At the PBEsol on HSE06 geometries level, Al on Si's site next to B on Si's site in HfSiO4 [I41/amd] (charge -1, spin 1/2, about Cs symmetry, nucleus: O with 1 Al at 1.73 Å and 2 Hf at 2.04 to 2.15 Å, 2.77 Å from the atom with the most spin, mean of 2 alike) (remark: the sign means little, as η is near 1) shows a ¹⁷O C_Q of 0.65 MHz.
According to r²SCAN on HSE06 geometries, the aluminum–aluminum complex (Al_{Hf}–Al_{Hf}) in baddeleyite-type HfO2 (charge -1, spin 1/2, about C1 symmetry, nucleus: O with 1 Al at 1.95 Å and 2 Hf at 2.01 to 2.03 Å, 2.54 Å from the atom with the most spin) (remark: this charge is never the stable one) has a ¹⁷O C_Q of -0.63 MHz and an atomic spin population (Voronoi partitioning) of 0.041 electrons.
According to r²SCAN on HSE06 geometries, the carbon–silicon complex (C_{O}–Si_{Al}) in corundum (Al2O3) (charge 0, spin 1/2, about C1 symmetry, nucleus: O with 3 Al at 1.88 to 1.98 Å and 1 Si at 1.92 Å, 2.66 Å from the atom with the most spin) has a ¹⁷O C_Q of 2.96 MHz and an atomic spin population (Voronoi partitioning) of 0.025 electrons.
At the r²SCAN on HSE06 geometries level, La on Zr's site next to Nb on Zr's site in monoclinic ZrO2 [P21/c] (charge -1, spin 1/2, about C1 symmetry, nucleus: O with 1 Nb at 1.98 Å, 1 Zr at 2.01 Å and 1 La at 2.27 Å, 1.98 Å from the atom with the most spin) shows a ¹⁷O C_Q of 2.20 MHz and an atomic spin population (Voronoi partitioning) of 0.008 electrons.
At the r²SCAN on HSE06 geometries level, B on Mg's site next to a vacancy of O in MgO [Fm-3m] (charge +2, spin 1/2, about Cs symmetry, nucleus: O with 6 Mg at 2.05 to 2.12 Å, 2.1 Å from the atom with the most spin, mean of 2 alike) shows a ¹⁷O C_Q of -0.46 MHz and an atomic spin population (Voronoi partitioning) of 0.025 electrons.
According to r²SCAN on HSE06 geometries, Mg on Ga's site next to Sn on Ga's site in β-Ga2O3 [C2/m] (charge +1, spin 1/2, on the Ga site with 6 O at a mean 2.00 Å and the Ga site with 6 O at a mean 2.00 Å, about C1 symmetry, nucleus: O with 3 Ga at 1.84 to 1.96 Å, 3.03 Å from the atom with the most spin) has a ¹⁷O C_Q of 4.20 MHz and an atomic spin population (Voronoi partitioning) of 0.042 electrons.